| crystal | space group | system | theory | remark | electron affinity [eV] |
|---|---|---|---|---|---|
| CdPbTe$_2$ | #160 | two-dimensional (2D) nanosheet, 2L | HSE06@PBE | doubtful: the k-mesh, or the interpolation on it, may be too coarse | 4.40 |